First-principles data

According to LAK, a neutral vacant cadmium site (VCd) (next to 4 S) in Cd6S4SeTe (space group R3) (24-atom supercell) (remark: doubtful: the moment doesn't fit the electron count, so bands are partly filled on this k-mesh) has a net spin magnetisation per cell of 0.692 μ_B and a largest atomic spin magnetic moment of 0.110 μ_B. At the rVV10 level, a neutral tellurium self-interstitial (Te_i) in tungsten molybdenum vanadium telluride (WMo2VTe8) (space group P3m1) (36-atom supercell) (remark: doubtful: the moment doesn't fit the electron count, so bands are partly filled on this k-mesh) shows a net spin magnetisation per cell of 2.804 μ_B and a largest atomic spin magnetic moment of 0.983 μ_B.